{"compound": "Ba3CaTe3Se", "space_group": "#38", "method": "HSE06 hybrid DFT", "remark": "doubtful", "mean electron mass [electron masses]": 0.37}
{"compound": "CaNb2O6", "space_group": "#12", "method": "HSE06 hybrid DFT", "remark": "doubtful: the cells may differ in a second way, such as a distortion that only some of them made, so their differences needn't come from the stated change", "computed band gap [eV]": 5.36}
{"compound": "AuCu4 (110)", "space_group": "#139", "system": "5.8 Å slab", "method": "EAM (force field)", "surface energy [J/m²]": 1.39, "measured": "Cu0.8Au0.2 (alloy): mean surface energy 1.16 J/m² (1123 K)"}
{"compound": "fluorite-type PtSn2", "method": "DFT (PBEsol)", "density of states within about 0.4 eV of the Fermi level [states/eV per atom]": 0.364}
{"compound": "LaMnGe", "space_group": "#129", "system": "Sn incorporated on the Ge sublattice (Sn_Ge), 1-in-8 replacement", "method": "DFT (PBEsol)", "density of states within about 0.4 eV of the Fermi level [states/eV per atom]": 0.967, "spin polarisation near the Fermi level [%]": -40.84, "net spin moment of the cell [μB]": 14.12, "largest spin moment on one atom [μB]": 2.090}
{"compound": "Ba4ScPb3O12", "space_group": "#229", "system": "As incorporated on the Pb sublattice (As_Pb), 1-in-6 replacement", "method": "DFT (PBEsol)", "density of states within about 0.4 eV of the Fermi level [states/eV per atom]": 0.500}
{"compound": "SbSe2", "space_group": "#12", "system": "nanosheet, N = 2 layers", "method": "SevenNet-l3i5+D3(BJ) (machine-learned potential)", "cleavage energy [J/m²]": 0.44}
{"compound": "CsTiTe2 (001)", "space_group": "#15", "system": "11.8 Å slab", "method": "r2SCAN meta-GGA", "electron affinity [eV]": 4.14}
{"compound": "Ti2V3Fe", "space_group": "R-3m", "system": "Mn substituting for Ti, 1 in 8", "method": "DFT-LDA", "remark": "doubtful", "net spin moment of the cell [μB]": 0.625}
{"compound": "RuCo2Ni2Si10", "space_group": "#139", "system": "Sn incorporated on the Si sublattice (Sn_Si) (next to 2 Co, 2 Ni and 6 Si), Sn doping level: 5%", "method": "DFT (PBEsol)", "remark": "doubtful: this method may have relaxed the cell to another structure than the given one", "density of states within about 0.4 eV of the Fermi level [states/eV per atom]": 0.319}
{"compound": "moncheite (PtTe2)", "system": "Cd incorporated on the Pt sublattice (Cd_Pt), 1-in-9 replacement", "method": "r2SCAN meta-GGA", "lattice constant a [Å]": 4.073, "lattice constant c [Å]": 5.592, "mean distance from the doped site to its 6 nearest neighbours [Å]": 2.900, "change in volume per atom [%]": 2.408}
{"compound": "Y8PTe4Se3", "space_group": "R-3m", "system": "neutral He interstitial, 32-atom cell", "method": "r2SCAN meta-GGA", "density of states within about 0.4 eV of the Fermi level [states/eV per atom]": 0.389}
{"compound": "Ga3AlP3Sb", "space_group": "#38", "system": "neutral Al-on-P antisite defect (Al_P) (next to 4 Ga), supercell size: 32 atoms", "method": "DFT (PBEsol)", "computed gap between filled and empty levels [eV]": 0.000}
{"compound": "Cu2ZnSiS4", "space_group": "#31", "system": "Pb incorporated on the Cu sublattice (Pb_Cu), 1-in-8 replacement", "method": "DFT-LDA", "remark": "doubtful", "net spin moment of the cell [μB]": 0.395, "largest spin moment on one atom [μB]": 0.194}
{"compound": "β-U2N3", "system": "P incorporated on the N sublattice (P_N) (4-fold site), 1-in-18 replacement", "method": "HSE03", "net spin moment of the cell [μB]": 18, "largest spin moment on one atom [μB]": 1.426}
{"compound": "Mg2Y3Ag (110)", "space_group": "#123", "system": "5.2 Å slab", "method": "PET-MAD-S 1.6 (machine-learned potential)", "surface energy [J/m²]": 0.99}